Computed values

r2SCAN molecular dynamics predicts that the Si PKA in cubic Si (elemental silicon) (Fd-3m) (one simulation of a primary knock-on atom with 4 bonds to silicon, 0 K cell of 144 atoms, launched with 15.7 eV roughly 3° off [100] and 52° from head-on toward a bonded neighbor, launch line passing 1.9 Å from the silicon atom 1.4 Å ahead) has an E_kin of the PKA at 36.44 fs of 5.44 eV, an E_kin of the PKA at 57.27 fs of 0.26 eV and an E_kin of the PKA at 81.84 fs of 0.02 eV.
r2SCAN predicts that Co on Cu's site at the intrinsic stacking fault on (111) in Cu (Fm-3m) has a magnetic moment of Co at the site nearest the fault plane of 1.81 μ_B and a magnetic moment of the cobalt atom at a site remote from the fault plane of 1.83 μ_B.
PBEsol on HSE06 geometries predicts that the vacancy-vacancy pair (V_O–V_O) in hexagonal lanthanum sesquioxide (charge -2, spin 1, on the O site with 6 La at a mean 2.73 Å and the O site with 4 La at a mean 2.39 Å, about Cs symmetry) has a N↑ − N↓ summed over all La atoms of 1.34 electrons and a N↑ − N↓ summed over all O atoms of 0.66 electrons.
optB88-vdW//rev-vdW-DF2 gives SiF2CH3* on Mo(110) (remark: the same calculation in rev-vdW-DF2 missed its lab check) a formation energy ΔEf with respect to gaseous CH4, SiH4, HF and H2 of -3.70 eV.
ωB97M-V//ωB97X-D3(BJ) gives gaseous WOCl4 (name: tetrachlorooxotungsten) a Cl 3p contribution to the orbital from which the electron is removed in vertical ionisation of 100 % and an RMS radius of the vertically ionized orbital of 2.5 Å.
rev-vdW-DF2 gives adsorbed CF4 on the clean (001) surface of C54-TiSi2 (non-dissociative adsorption, θ = 0.64 nm⁻²) (remark: the thin slab distorts; the surface is metastable, as it has a lower form) a shortest bond from adsorbate F to surface Ti of 2.52 Å.
RPBE gives interstitial B at the Σ11 (113)[1-10] symmetric tilt grain boundary in fluorite CoSi2 (areal solute density 1.07 atoms/nm²) (remark: not checked against measurements) an energy of segregation from the same kind of site in bulk CoSi2 to the most stable site (negative if bound) of -1.48 eV.
DD-RSH-CAM gives interstitial C in wurtzite GaN (P63mc) (remark: a lower state may be missing; this method missed its lab check on levels) a ZPL (h⁺ capture at q = +1) of 2.01 eV, a structural relaxation energy after a defect of charge +1 captures a hole of 1.14 eV, an average phonon energy ⟨ħω⟩ for hole trapping at a defect of charge +1 of 124 meV and a classical barrier for nonradiative hole capture in charge state +1 of 0.17 eV.